DFT results

Within LDA, Mo4WAl (C2/m) ((001) biaxial strain, ε = -2%) is found to have a near-Fermi-level density of states (DOS, window half-width ≈ 0.2 eV) of 0.557 states/eV per atom.
When unstrained MgTe (phase not stated) is measured, the band gap is 3.49 eV. Within HSE06, NiAs-type MgTe (P63/mmc) (+3% biaxial strain in the (0001) plane) is found to have a calculated electronic band gap of 1.25 eV.
Within HSE06, In2Al2P3Sb (R3m) is found to have a calculated smallest direct gap of 0.326 eV.
MgCdMn2Te4 (R3m) was studied in HSE12s (remark: not the ground state), where its magnetic moment per atom equals 1.25 Bohr magnetons per atom.